## Br₂Sr₂Te (R3̄m, #166), 2D form, 1L
HSE06+D3 results
theoretical band gap: 3.75 eV

## AsGa₆In₂N₇ (P3m1, #156), neutral nitrogen vacancy (VN) (site 4 of 7), periodic cell with 48 atoms
r²SCAN results
remark: doubtful
net spin moment of the cell: 0.115 μB
largest spin moment on one atom: 0.011 μB

## PtS₂Se₂Te (P1, #1)
DFT-LDA results
density of states within about 0.4 eV of the Fermi level: 0.325 states/eV per atom

## (010) CdHgMg₂Se₄ surface (Cm, #8), 4.3-Å-thick slab
HSE results
mean distance to the nearest neighbour: 2.523 Å
distance between the film's outermost nuclei: 2.769 Å
shortest distance between two atoms: 2.496 Å

## B₂C₈CuN₈ (C2/m, #12), 2D form, 1L
r²SCAN+D3(BJ)-ATM results
cleavage energy: 0.38 J/m2

## (100) Ni₃SbSn₂ surface (Cmcm, #63), 11.8-Å-thick slab
r²SCAN results
work function: 4.60 eV

## AsClTe (P6₃mc, #186)
PET-OMat-S+D3(BJ) (machine-learned potential) results
formation energy: -0.45 eV/atom

## PdRhSe₃ (R3̄, #148), neutral helium interstitial defect (Heᵢ), periodic cell with 30 atoms
GGA-PBEsol results
density of states within about 0.4 eV of the Fermi level: 0.535 states/eV per atom

## LaPd2GeSb (Cmme), Pb substituting for Ge, 1 in 6
GGA-PBEsol results
density of states within about 0.4 eV of the Fermi level: 0.440 states/eV per atom

## (0001) MnNi₃ surface (P6₃/mmc, #194), 6.1-Å-thick slab
HSE results
magnetic moment: 1.63 μB/atom

## Mg₂O₄Si (P3̄m1, #164), platinum substituting for magnesium (PtMg) (site 2 of 2), 1 of 12 replaced
MN15 results
theoretical widest gap near the Fermi level: 5.220 eV
theoretical gap between filled and empty levels: 5.220 eV
net spin moment of the cell: 2 μB
largest spin moment on one atom: 1.452 μB
measured: undoped Mg2O4Si (forsterite, olivine, Pnma): band gap = 8.8 eV (approximate)

## As₂CoZr₆ (P31m, #157), neutral zirconium vacancy (VZr) (13-fold site), 27-atom supercell, referenced to the pure elements
HSE results
remark: doubtful: it includes the strain energy of another functional's geometry
formation energy: 3.30 eV

## (110) AgAu₂Zn surface (P4/mmm, #123), 4.2-Å-thick slab
WC results
remark: doubtful
density of states within about 0.2 eV of the Fermi level: 0.230 states/eV per atom

## CdPSe2S, sheet
WC results
ionization potential: 5.75 eV

## Ru2CoNi2Al5 (P4mm), (110) surface, 6.2 Å film
r²SCAN+rVV10 results
work function: 4.95 eV

## (001) NOSc₂ surface (C2/c, #15), 11.1-Å-thick slab
r²SCAN results
work function: 1.60 eV